[r²SCAN ΔSCF on r²SCAN+rVV10 geometries] amorphous SiO2 with 4.1 OH groups/nm², surface O atom (bonded to Si, and to C of the adsorbate; 2.3 Å below the adsorbate-free surface's top heavy atom) beside reacted CO2 (inserted into a surface Si-O bond), coverage 0.69 per nm² (remark: its lab check passed, but had no case like this; one small patch, and a learned potential made the glass; the surface is metastable, as it has a lower form; other products may be lower): O 1s core-electron binding energy (CEBE) from the adsorbate-free substrate's vacuum level on a scale anchored to one measured line = 539.49 eV, oxygen 1s core-electron binding energy shift (ΔCEBE) from the same level in the substrate = 1.29 eV, initial-state contribution to the O 1s core-level shift relative to the substrate peak = 1.18 eV, O 1s final-state shift vs. the substrate line = 0.11 eV
[HSE06 ΔSCF on r²SCAN+rVV10 geometries] amorphous InGaZnO4 with 6.9 OH per nm², surface O atom (bonded to H and In, and to Zr of the adsorbate; donating an H bond to O; level with the adsorbate-free surface's top heavy atom) beside the adsorbed product of the step O-ZrCl3* + H2O → O-ZrCl2(OH)* + HCl (earlier: ZrCl4 binds at O-H and loses Cl as HCl), coverage 0.86 per nm² (remark: its lab check passed, but had no case like this; one small patch, and a learned potential made the glass; the surface is metastable, as it has a lower form; the product may have lower forms): O 1s core-electron binding energy (CEBE) from the adsorbate-free substrate's vacuum level on a scale anchored to one measured line = 535.39 eV, oxygen 1s core-electron binding energy shift (ΔCEBE) from the same level in the substrate = 0.85 eV
[r²SCAN ΔSCF on r²SCAN+rVV10 geometries] Mo(110) (clean surface), O atom (bonded to H and C, and to Mo of the surface) of intact adsorbed tBuCOOH, coverage 0.89 per nm² (remark: its lab check passed, but had no case like this): O 1s XPS peak position on a Fermi-referenced binding-energy scale calibrated with one measured line = 533.42 eV
[LAK ΔSCF on r²SCAN geometries] metal-insulator-metal stack (amorphous HfO2, TiN(001) electrodes, O excess of 5.2 atoms/nm²), added O atom (bonded to 5 Ti at 2.07 to 2.26 Å; in the electrode's outer plane) at O on N's site (in the electrode's outer plane) in a stack (remark: atoms' shifts narrowly missed their lab check; one small model of the interface; the stack has a lower, rebuilt form; the oxide's binding energies are probably too high): Fermi-level-referenced O 1s binding energy (calibrated with one measured line) = 530.64 eV
[PBEsol ΔSCF on r²SCAN+rVV10 geometries] hydroxyl-covered (0001) face of alpha-Al2O3 bearing 15.3 bridged OH groups per square nanometre, surface O atom (bonded to 2 Al, and to Si of the adsorbate; 0.1 Å above the adsorbate-free surface's top heavy atom) beside the adsorbed product of the step O-H* + SiH2I2 → O-SiH2I* + HI, coverage 0.73 per nm² (remark: its lab check passed, but had no case like this; the product may have lower forms): O 1s core-electron binding energy (CEBE) from the adsorbate-free substrate's vacuum level on a scale anchored to one measured line = 535.39 eV, oxygen 1s core-electron binding energy shift (ΔCEBE) from the same level in the substrate = 1.05 eV
[r²SCAN ΔSCF on r²SCAN+rVV10 geometries] hydroxylated m-HfO2(-111) slab with 2.3 singly coordinated and 2.3 bridge-bonded OH groups per nm² of surface, surface O atom (bonded to H and Hf, and to Ru of the adsorbate; accepting an H bond from O; 0.1 Å above the adsorbate-free surface's top heavy atom) beside the adsorbed product of the step Ru(chd)(CO)3 → Ru(chd)(CO)2* + CO (chd = 1,3-cyclohexadiene), coverage 0.76 per nm² (remark: its lab check passed, but had no case like this; the product may have lower forms): O 1s core-electron binding energy (CEBE) from the adsorbate-free substrate's vacuum level on a scale anchored to one measured line = 536.34 eV, oxygen 1s core-electron binding energy shift (ΔCEBE) from the same level in the substrate = 1.13 eV, initial-state contribution to the O 1s core-level shift relative to the substrate peak = 0.45 eV, O 1s final-state shift vs. the substrate line = 0.68 eV
[PBEsol ΔSCF on r²SCAN+rVV10 geometries] Si0.5Ge0.5(100) with all dimers as OH–Si–Ge–H, alternating in orientation along the row, surface O atom (bonded to H and Si, and to Mo of the adsorbate; 0.1 Å below the adsorbate-free surface's top heavy atom) beside intact adsorbed MoO2Cl2, coverage 0.82 per nm² (remark: its lab check passed, but had no case like this; one random arrangement of the alloy; at best metastable, as a reacted form is lower): O 1s core-electron binding energy (CEBE) from the adsorbate-free substrate's vacuum level on a scale anchored to one measured line = 537.19 eV
[r²SCAN ΔSCF on r²SCAN+rVV10 geometries] In2O3(111) (bixbyite, clean surface), surface O atom (bonded to 3 In, and to Si of the adsorbate; 0.1 Å above the adsorbate-free surface's top heavy atom) beside the adsorbed product of the step SiMe3(NMe2) → SiMe3* + NMe2*, coverage 0.56 per nm² (remark: its lab check passed, but had no case like this; the product may have lower forms): O 1s core-electron binding energy (CEBE) from the adsorbate-free substrate's vacuum level on a scale anchored to one measured line = 536.13 eV, oxygen 1s core-electron binding energy shift (ΔCEBE) from the same level in the substrate = 1.19 eV, initial-state contribution to the O 1s core-level shift relative to the substrate peak = 0.61 eV, O 1s final-state shift vs. the substrate line = 0.58 eV
[r²SCAN ΔSCF on r²SCAN+rVV10 geometries] hydroxylated monoclinic ZrO2 (-111) facet with 4.5 μ-OH groups per nm², surface O atom (bonded to H and 2 Zr; donating an H bond to O; 0.3 Å below the adsorbate-free surface's top heavy atom) beside intact adsorbed HCOOH, coverage 0.75 per nm² (remark: its lab check passed, but had no case like this; at best metastable, as a reacted form is lower; a bond of the surface opens): O 1s core-electron binding energy (CEBE) from the adsorbate-free substrate's vacuum level on a scale anchored to one measured line = 535.36 eV, oxygen 1s core-electron binding energy shift (ΔCEBE) from the same level in the substrate = 0.70 eV, initial-state contribution to the O 1s core-level shift relative to the substrate peak = -0.15 eV, O 1s final-state shift vs. the substrate line = 0.85 eV
[RPBE ΔSCF on r²SCAN+rVV10 geometries] Ru(0001) with a quarter monolayer of atomic oxygen adsorbed at hcp hollows in a (2×2) arrangement, O atom (bonded to C, and to Ru of the surface) of intact adsorbed COS, coverage 0.99 per nm² (remark: its lab check passed, but had no case like this; partly dissociated, with a bond stretched by over 18%; at best metastable, as a reacted form is lower): O 1s XPS peak position on a Fermi-referenced binding-energy scale calibrated with one measured line = 530.55 eV
[PBEsol ΔSCF on r²SCAN+rVV10 geometries] TiN(111), with a full layer of O in the places of the next N, and H on one O in three, O atom (bonded to O, and to Ti of the surface; one of 2 alike) of intact adsorbed O2, coverage 1.08 per nm² (remark: its lab check passed, but had no case like this; an idealized termination; at best metastable, as a reacted form is lower; a bond of the surface opens): O 1s XPS peak position on a Fermi-referenced binding-energy scale calibrated with one measured line = 531.47 eV
[r²SCAN ΔSCF on r²SCAN+rVV10 geometries] bare NiAl(110), O atom (bonded to C, and to Al of the surface) of intact adsorbed EtCOOH, coverage 1.08 per nm² (remark: its lab check passed, but had no case like this): O 1s XPS peak position on a Fermi-referenced binding-energy scale calibrated with one measured line = 532.79 eV
[r²SCAN ΔSCF on HSE06 geometries] a-Hf0.5Zr0.5O2/a-SiO2 stack, mean line of the regular O atoms inside the amorphous SiO2 in a stack (remark: one small model of the interface; includes this model's interface dipole): O 1s peak position (binding energy, amorphous Hf0.5Zr0.5O2 VBM at zero, calibrated to one experimental peak) = 530.05 eV
[PBEsol ΔSCF on r²SCAN+rVV10 geometries] bare anatase TiO2(101), surface O atom (bonded to 3 Ti; 1.4 Å below the surface's top heavy atom; one of 6 alike): EB(O 1s) (E_vac = 0, calibrated to one experimental line) = 535.76 eV, oxygen 1s core-electron binding energy shift (ΔCEBE) from the same level in the substrate = 0.09 eV
[r²SCAN ΔSCF] a-Al2O3 with Mo(110) top and bottom electrodes, mean line of the regular O atoms 3 to 5.5 Å from the metal in the amorphous Al2O3 in a stack (remark: one small model of the interface; the stack has a lower, rebuilt form; the oxide's binding energies are probably too high): Fermi-level-referenced O 1s binding energy (calibrated with one measured line) = 531.53 eV
[PBEsol ΔSCF on r²SCAN+rVV10 geometries] bare Cu(111), O atom (bonded to 2 H, and to Cu of the surface) of intact adsorbed H2O, coverage 1.14 per nm²: O 1s XPS peak position on a Fermi-referenced binding-energy scale calibrated with one measured line = 533.10 eV
[HSE06 ΔSCF] SiO2-covered Si(001) (model #3), mean line of the regular O atoms inside the amorphous SiO2 in a stack (remark: one small model of the interface): EB(O 1s) relative to the Si VBM, calibrated with one experimental line = 532.31 eV
[HSE06 ΔSCF on r²SCAN+rVV10 geometries] bare hexagonal La2O3(0001) surface, surface O atom (bonded to 4 La; 0.8 Å below the adsorbate-free surface's top heavy atom; one of 3 alike) beside the adsorbed product of the step HfCl4 → HfCl3* + Cl*, coverage 0.83 per nm² (remark: its lab check passed, but had no case like this; the product may have lower forms; a little less sure, as it converged slowly): O 1s core-electron binding energy (CEBE) from the adsorbate-free substrate's vacuum level on a scale anchored to one measured line = 533.04 eV
[PBEsol ΔSCF on r²SCAN+rVV10 geometries] hydroxylated wurtzite ZnO(0001), with 5.6 bridging OH per nm², surface O atom (bonded to H and 3 Zn; level with the adsorbate-free surface's top heavy atom) beside the adsorbed product of the step OH* + aniline → NHPh* + H2O, coverage 0.92 per nm² (remark: the slab has an unscreened polarization field; the slab's own field lowers the top's lines by roughly 0.2 eV against the substrate's; the product may have lower forms): O 1s core-electron binding energy (CEBE) from the adsorbate-free substrate's vacuum level on a scale anchored to one measured line = 534.36 eV, oxygen 1s core-electron binding energy shift (ΔCEBE) from the same level in the substrate = 0.83 eV